Calculated properties

formula & space group & case & functional & remark & result & observed \\
\hline
ordered In$_{0.5}$Ga$_{0.5}$Se & - & 2D sheet & hybrid DFT (HSE06) & doubtful & ionization potential 6.57 eV & - \\
rhombohedral Sb$_{2}$Se$_{3}$ & R$\bar{3}$m & neutral Se vacancy (3-fold site), supercell size: 35 atoms, chemical potential limit: Sb-rich & PET-OMAD-S+D3(BJ) (machine-learned potential) & - & E$_{f}$ 1.09 eV & - \\
LiRhAl2 & Fm-3m & Ge substituting for Al, 1 in 16 & DFT (r2SCAN) & - & average DOS within approximately ±0.4 eV of the Fermi level 0.344 states/eV per atom & - \\
(11$\bar{2}$0) rhombohedral AuAg$_{3}$ surface & R$\bar{3}$m & 7.2 Å thick film & DFT (PBEsol) & doubtful & average DOS within approximately ±0.2 eV of the Fermi level 0.289 states/eV per atom & - \\
monoclinic TiMoWNiGe$_{8}$ & Pm & - & vdW-DF & - & average DOS within approximately ±0.4 eV of the Fermi level 0.400 states/eV per atom; enthalpy of mixing ΔH$_{mix}$ from the Pm end members TiMo$_{2}$NiGe$_{8}$ and TiW$_{2}$NiGe$_{8}$ 0.619 meV/atom & - \\
orthorhombic TaNb$_{2}$ & Fmmm & - & DFT (PBE) & - & min. optical phonon freq. at Γ (imag. as negative) 94.20 cm^-1 & - \\
zinc-blende InP & - & - & PET-OMat-S (machine-learned potential) & - & formation energy -0.23 eV per atom & formation enthalpy -88.7 kJ/mol (298 K) \\
TaNbO5 & P21/m & (010) surface, 5.7 Å film & DFT (PBEsol) & - & ionization potential 6.18 eV & - \\
In2GaAsSb2 & P3m1 & Te substituting for Sb (next to 1 Ga and 3 In), 1 in 12 & PW91 & doubtful: it includes the strain energy of another functional's geometry & substitution energy -0.21 eV & - \\
monoclinic Rb$_{2}$Cu$_{2}$Cl$_{3}$Br$_{3}$ & Cm & - & DFT (PBE) & - & average DOS within approximately ±0.4 eV of the Fermi level 0.626 states/eV per atom & - \\
MgCu$_{2}$ Laves phase & - & Zn dopant on a Cu site, 1 of 16 replaced & DFT (PBE) & - & average DOS within approximately ±0.4 eV of the Fermi level 0.382 states/eV per atom & - \\
(110) NaCl-type RbH surface & - & 8.4 Å thick film & DFT (PBEsol) & - & ionization potential 3.14 eV & - \\